First-principles data

Ir3Pt19Cu2Si12 (P-42m)
functional: r²SCAN
formation energy per atom: -0.71 eV per atom

LaHf₆N₉ (#162)
functional: GGA-PBEsol
formation energy per atom: -1.70 eV per atom

Bi₄TiSi₂O₁₂ (#122)
functional: r²SCAN
formation energy per atom: -2.19 eV per atom

FeNi₄Cd (#216)
functional: r²SCAN
formation energy per atom: 0.08 eV per atom

Sc₃CoC₄ (#71)
functional: r²SCAN
formation energy per atom: -0.54 eV per atom

AuCu3-type HoGa₃
functional: HSE06
formation energy per atom: -0.56 eV per atom

V₂O₅ (#12)
functional: HSE06
formation energy per atom: -2.35 eV per atom
lab value: V2O5 (Pmmn): formation enthalpy = -373 kcal/mol, or -2.311 eV/atom (298 K)

Ga₂Ge₂S₅ (#33)
functional: r²SCAN
formation energy per atom: -0.56 eV per atom

LiGdHg22Cd8S32 (P-42m)
functional: r²SCAN
formation energy per atom: -0.45 eV per atom

Ag₁₅MgCd₈AlGe₇Se₃₂ (#1)
functional: HSEsol
formation energy per atom: -0.43 eV per atom

TaGa₂Al (#119)
functional: r²SCAN+rVV10
formation energy per atom: -0.30 eV per atom

ZrCl3 (P63/mcm)
functional: r²SCAN+D3
formation energy per atom: -2.09 eV per atom
lab value: ZrCl3 (phase not stated): formation enthalpy = -719.6 kJ/mol

LuTe₂ (#12)
functional: r²SCAN
formation energy per atom: -1.25 eV per atom

HfTi₂AlN (#63)
functional: r²SCAN
formation energy per atom: -1.08 eV per atom

Cu₃Ga₂Al₉O₁₈ (#2)
functional: r²SCAN
formation energy per atom: -2.70 eV per atom

SrLaMgSbO6 (P21)
functional: HSE06
formation energy per atom: -2.68 eV per atom